First-principles data

Within r²SCAN+rVV10, a C atom (bonded to N and 3 C) of intact adsorbed tBuNH2 on bare RuAl(110) (coverage 1.00 per nm²) is found to have a C-N bond distance of 1.50 angstrom, a lower end of the C–C bond-length range of 1.52 angstrom, a maximum bond distance r_max(C–C) of 1.53 angstrom and a Δz above the uppermost heavy atom of the adsorbate-free surface of 3.4 angstrom.
Within LC-ωPBE-D3(BJ)/SMD//B3LYP-D4, the formation of SiF(CH3)3 and SiH3(NH2) from Si(CH3)3(NHSiH3) and HF in aqueous solution (purely implicit solvation in pure water, undissociated molecules at 1 M) (remark: checked against only a few measurements; the continuum hydrates HF too weakly) is found to have a reaction Gibbs energy Δ_rG at 25 °C of -78.2 kJ/mol.
Within harmonic transition-state theory on RPBE//rev-vdW-DF2, the decomposition step of surface-bound cyclic C(CH2CH3)(SiI)CHCHCHCH to cyclic C(CH2CH3)(Si)CHCHCHCH plus adsorbed I on Ni/Si-terminated NiSi(111) (remark: the saddle has no imaginary mode on a rigid slab; the surface itself rearranges; the barrier may be too low, as DFT didn't follow the whole path) is found to have a log10 of the forward rate constant in s⁻¹ at 200 °C of 11.7, a log10 of the forward rate constant in s⁻¹ at 300 °C of 12.0, a log10 of the forward rate constant in s⁻¹ at 400 °C of 12.3 and a log10 of the reverse reaction rate per site in s⁻¹ at unit coverages and 300 °C of 5.3.
dissociation of adsorbed H2 into 2 H adatoms on the Si-terminated TaSi2(10-12) surface was studied in optB88-vdW//rev-vdW-DF2 (remark: the same calculation in rev-vdW-DF2 missed its lab check; DFT didn't follow the whole path), where its activation barrier relative to the adsorbed reactant equals 0.60 eV and its apparent activation energy relative to the gas-phase reactant equals 0.53 eV.
The reaction C3H4F3S* → C3H3F3 + S* + H* at a full inhibitor layer of CF3C2H4SH (bound by CF3C2H4SH + NH2* → C3H4SF3* + NH3; 3.4 per nm²) on a-Si3N4 slab terminated by NH2 (4.3 nm⁻²) and NH (4.3 nm⁻²) (1.16 nm² of surface per supercell) was studied in transition-state theory on HSE06-D3(BJ)//r²SCAN+rVV10 (remark: r2SCAN+rVV10 missed its lab check on layers' densities and losses; its edge-sharing tetrahedra may be unusually reactive; one patch of a glass that a learned potential made; the slab has a lower form), where its Arrhenius activation energy in the forward direction at 250 °C equals 2.01 eV, its log10 k_fwd (k_fwd in s⁻¹) at 250 °C equals -6.4 and its log10 of the back-reaction rate constant in s⁻¹ at 250 °C equals 3.2.
Within RPBE//rev-vdW-DF2, the reaction TiF4(g) + 12 SiH2Cl2(g) → TiSi2(s) + 8 SiHCl3(g) + 2 SiF2(g) + 8 H2(g) (remark: this method missed its lab check, putting depositions too far uphill) is found to have a reaction energy (electronic) of 2.31 eV, a reaction free energy ΔG(T = 200 °C, p_i = 1 bar for each gas) of -0.31 eV, a reaction free energy ΔG(T = 300 °C, p_i = 1 bar for each gas) of -0.78 eV and a reaction free energy ΔG(T = 400 °C, p_i = 1 bar for each gas) of -1.26 eV.
the aqueous cleavage of the Si-F bond of Si(SiH3)3-F (a cluster model of silicon after a halogen's etch) by acid hydrolysis with H3O⁺ (3 further explicit waters, etchant at 1 mol/L, direct path with no adduct) was studied in ωB97M-V/SMD//B3LYP-D4 (remark: this method missed its lab check; no saddle was found, so a constrained structure stands in for it; a structure keeps a stray imaginary mode; probably too high, as the hydronium must stay beside the bond), where its electronic energy of the transition state relative to the separated reactants (Si-O forms, Si-F breaks and 2 H transfers) equals 33.6 kJ/mol.
Within PBEsol on rescaled r²SCAN geometries, a free-standing 0.64 nm diameter [100] nanowire of Rh (Fm-3m) (9 atoms per repeat) (remark: functionals differ widely on its moments) is found to have a largest local magnetic moment on any atom of 0.00 Bohr magnetons.
Within r²SCAN ΔSCF, N on Ge's site next to Sn on Ge's site in diamond-cubic Ge (Fd-3m) (at the measured lattice, charge +1, atom: Ge with 1 N at 2.09 Å and 3 Ge at 2.49 to 2.52 Å, 2.1 Å from the defect) (remark: such values missed their lab check; one k-point can split like atoms by about 0.3 eV; less sure, as charge may have moved towards the hole) is found to have a Ge 2p XPS chemical shift relative to the defect-free host of 0.81 eV and a ΔE_B(Ge 2p) due to final-state effects (vs. the pristine host) of 0.05 eV.
Within rev-vdW-DF2, acetylacetonate release CuO(acac)* → CuO* + acac* on copper (111) (acac: acetylacetonate) (remark: this method missed its lab check; an earlier saddle may be higher) is found to have an activation barrier relative to the adsorbed reactant of 0.89 eV.
An O atom (of a hydroxyl; neighbours Zn at 1.96 Å (which has 4 O), In at 2.17 Å (6 O); H at 0.983 Å; 0.98 Å from the defect) at interstitial H (charge +1; as a hydroxyl; nearest metals Zn at 2.3 Å, Ga at 2.4 Å, In at 2.5 Å, In at 2.8 Å and Zn at 3.0 Å) in a-InGaZnO4 (cooling rate 3 K/ps) was studied in r²SCAN ΔSCF (remark: a learned potential made the glass; includes a lasting rearrangement of the glass; without the cell's charged background, about 0.2 eV higher per unit of positive charge), where its O 1s core-level binding energy shift relative to the O average in the defect-free film equals 0.84 eV.
Within r²SCAN on HSE06 geometries, V_O-N_O in monoclinic Ga2O3 (charge 0, spin 1/2, on the O site with 3 Ga at a mean 1.91 Å and the O site with 4 Ga at a mean 2.01 Å, about Cs symmetry, nucleus: O with 3 Ga at 1.84 to 1.94 Å, 3.48 Å from the atom with the most spin, mean of 2 alike) (remark: this charge is never the stable one) is found to have a ¹⁷O quadrupole coupling constant of 6.50 MHz and a N↑ − N↓ in the atom's Voronoi cell of 0.012 electrons.
Within scalar-relativistic MP2, the isolated neutral Ar–Rh diatomic system (lowest state found, impact parameter b = 0, vs. E_cm) (remark: not checked against measurements) is found to have a turning-point distance for a collision energy of 1 eV of 1.982 angstrom, a turning-point distance for a collision energy of 3 eV of 1.788 angstrom, a turning-point distance for a collision energy of 10 eV of 1.545 angstrom, a turning-point distance for a collision energy of 30 eV of 1.295 angstrom, a turning-point distance for a collision energy of 100 eV of 1.023 angstrom and a turning-point distance for a collision energy of 300 eV of 0.801 angstrom.
the gas-phase EI fragmentation IO2 + e⁻ → [IO]⁺ + O + 2e⁻ was studied in PBE0-D3(BJ)//ωB97X-D3(BJ) (remark: not checked against measurements), where its reaction threshold energy from thermochemistry at 0 K equals 12.07 eV.
Within a mean-field microkinetic model on RPBE//rev-vdW-DF2 (worse than guessing on published processes), thermal ALD of Ir on Ir(111) from Ir(CH2CHCH2)3, then HCOOH (doses: 10 Pa for 2 s then 100 Pa for 10 s, with 5 s purges) (remark: this model missed its lab check; the precursor already loosens a ligand as it lands; the model has no sink for the precursor's carbon, so any that stays limits growth; no growth of Ir; that may be false, as this functional puts deposition too far uphill) is found to have a net Ir deposition per ALD cycle at 100 °C of 0.00 atoms/nm², a net Ir deposition per ALD cycle at 200 °C of 0.00 atoms/nm², a net Ir deposition per ALD cycle at 300 °C of 0.00 atoms/nm² and a net Ir deposition per ALD cycle at 400 °C of 0.00 atoms/nm².
Within PBEsol on r²SCAN+rVV10 geometries, an aluminum vacancy located in the (11-20) 180° domain wall of wurtzite-structure AlN (a-plane (armchair) inversion domain boundary, q = -3, one defect in every 107 Å² of boundary, no bowing during motion) (remark: not checked against measurements) is found to have a DW migration barrier, defect-free, same wall area of 1.873 eV.